First-principles data

We ran PBE0-D3(BJ) on the gas-phase reaction Si(NCO)4 + H2O → Si(NCO)3(OH) + HNCO and found that its magnitude of the imaginary vibrational frequency at the first-order saddle point is 996 1/cm, its d<sub>TS</sub>(O-H), breaking bond is 1.127 Å, its d<sub>TS</sub>(Si-N), breaking bond is 2.045 Å, its internuclear distance of the partially formed N-H bond in the activated complex is 1.352 Å and its internuclear distance of the partially formed Si-O bond in the activated complex is 1.766 Å.
We ran PBE0-D3(BJ) on the gas-phase reaction VCl4 + NH3 → VCl3(NH2) + HCl and found that its magnitude of the imaginary vibrational frequency at the first-order saddle point is 801 1/cm, its d<sub>TS</sub>(N-H), breaking bond is 1.327 Å, its d<sub>TS</sub>(V-Cl), breaking bond is 3.052 Å, its internuclear distance of the partially formed Cl-H bond in the activated complex is 1.501 Å and its internuclear distance of the partially formed V-N bond in the activated complex is 1.916 Å.
When the gas-phase reaction SiHCl3 + H2O → SiCl3(OH) + H2 is calculated with PBE0-D3(BJ), the magnitude of the imaginary vibrational frequency at the first-order saddle point is 1361 1/cm, the d<sub>TS</sub>(O-H), breaking bond is 1.142 Å, the d<sub>TS</sub>(Si-H), breaking bond is 1.677 Å, the forming H-H bond length in the transition state is 1.120 Å and the internuclear distance of the partially formed Si-O bond in the activated complex is 1.796 Å.
When the gas-phase reaction VCl4 + H2O → VCl3(OH) + HCl is calculated with PBE0-D3(BJ), the magnitude of the imaginary vibrational frequency at the first-order saddle point is 857 1/cm, the d<sub>TS</sub>(O-H), breaking bond is 1.259 Å, the d<sub>TS</sub>(V-Cl), breaking bond is 2.629 Å, the internuclear distance of the partially formed Cl-H bond in the activated complex is 1.489 Å and the internuclear distance of the partially formed V-O bond in the activated complex is 1.854 Å.
We ran PBE0-D3(BJ) on the gas-phase reaction SiCl3(NHMe) → SiHCl3 + HN=CH2 and found that its magnitude of the imaginary vibrational frequency at the first-order saddle point is 753 1/cm, its d<sub>TS</sub>(C-H), breaking bond is 1.888 Å, its d<sub>TS</sub>(Si-N), breaking bond is 1.825 Å and its internuclear distance of the partially formed Si-H bond in the activated complex is 1.620 Å.
We ran PBE0-D3(BJ) on the gas-phase reaction GeI4 + H2S → GeI3(SH) + HI and found that its magnitude of the imaginary vibrational frequency at the first-order saddle point is 194 1/cm, its d<sub>TS</sub>(S-H), breaking bond is 1.455 Å, its d<sub>TS</sub>(Ge-I), breaking bond is 3.074 Å, its internuclear distance of the partially formed I-H bond in the activated complex is 2.140 Å and its internuclear distance of the partially formed Ge-S bond in the activated complex is 2.402 Å.
We ran PBE0-D3(BJ) on the gas-phase reaction Ge(OtBu)4 + H2S → Ge(OtBu)3(SH) + tBuOH and found that its magnitude of the imaginary vibrational frequency at the first-order saddle point is 153 1/cm, its d<sub>TS</sub>(S-H), breaking bond is 1.782 Å, its d<sub>TS</sub>(Ge-O), breaking bond is 1.908 Å, its internuclear distance of the partially formed O-H bond in the activated complex is 1.073 Å and its internuclear distance of the partially formed Ge-S bond in the activated complex is 2.874 Å.
We ran PBE0-D3(BJ) on the gas-phase reaction Al(N(CH3)2)2(Me-amd) → AlH(N(CH3)2)(Me-amd) + CH3NCH2 (Me-amd: N,N'-dimethylacetamidinate) and found that its abs(ν<sub>imag</sub>) at the TS is 408 1/cm, its d<sub>TS</sub>(C-H), breaking bond is 1.786 Å, its d<sub>TS</sub>(Al-N), breaking bond is 2.131 Å and its aluminum-hydrogen distance in the activated complex (bond being formed) is 1.71 Å.
We ran PBE0-D3(BJ) on the gas-phase reaction BaCp2 + H2O → BaCp(OH) + CpH and found that its magnitude of the imaginary vibrational frequency at the first-order saddle point is 679 1/cm, its d<sub>TS</sub>(O-H), breaking bond is 1.435 Å, its d<sub>TS</sub>(Ba-C), breaking bond is 3.169 Å, its internuclear distance of the partially formed C-H bond in the activated complex is 1.270 Å and its internuclear distance of the partially formed Ba-O bond in the activated complex is 2.440 Å.
We ran PBE0-D3(BJ) on the gas-phase reaction InMe2(O2CH) → InHMe2 + CO2 and found that its magnitude of the imaginary vibrational frequency at the first-order saddle point is 554 1/cm, its d<sub>TS</sub>(C-H), breaking bond is 1.650 Å, its d<sub>TS</sub>(In-O), breaking bond is 2.433 Å and its internuclear distance of the partially formed In-H bond in the activated complex is 1.859 Å.
We ran PBE0-D3(BJ) on the gas-phase reaction Si(OMe)4 + H2O → Si(OH)(OMe)3 + MeOH and found that its magnitude of the imaginary vibrational frequency at the first-order saddle point is 835 1/cm, its d<sub>TS</sub>(O-H), breaking bond is 1.289 Å, its d<sub>TS</sub>(Si-O), breaking bond is 1.837 Å, its internuclear distance of the partially formed O-H bond in the activated complex is 1.128 Å and its internuclear distance of the partially formed Si-O bond in the activated complex is 1.877 Å.
When the gas-phase reaction TiH4 + H2O → TiH3(OH) + H2 is calculated with PBE0-D3(BJ), the magnitude of the imaginary vibrational frequency at the first-order saddle point is 1011 1/cm, the d<sub>TS</sub>(O-H), breaking bond is 1.149 Å, the d<sub>TS</sub>(Ti-H), breaking bond is 1.830 Å, the forming H-H bond length in the transition state is 1.142 Å and the internuclear distance of the partially formed Ti-O bond in the activated complex is 2.002 Å.